{"formula": "tetragonal PtNi", "sg": "I4_1/amd, No. 141", "xc": "r2SCAN", "D(EF) [per eV per atom]": 1.05}
{"formula": "orthorhombic CuRhBa2", "sg": "Amm2, No. 38", "xc": "r2SCAN", "D(EF) [per eV per atom]": 0.24}
{"formula": "Y6Ge2PSe3", "sg": "C2/m", "xc": "r2SCAN", "D(EF) [per eV per atom]": 0.18}
{"formula": "tetragonal Pt2Nb5Ti", "sg": "P-4m2, No. 115", "xc": "r2SCAN", "D(EF) [per eV per atom]": 0.81}
{"formula": "Mn2AlO6", "sg": "P-31m", "xc": "r²SCAN+U", "D(EF) [per eV per atom]": 0.67}
{"formula": "orthorhombic MoW6Ta5", "sg": "Immm, No. 71", "xc": "r2SCAN", "D(EF) [per eV per atom]": 0.53}
{"formula": "cubic PdTiSb", "sg": "F-43m, No. 216", "xc": "r2SCAN", "D(EF) [per eV per atom]": 0.74}
{"formula": "Eu2TiF8", "sg": "C2/m", "xc": "r2SCAN", "D(EF) [per eV per atom]": 0.90}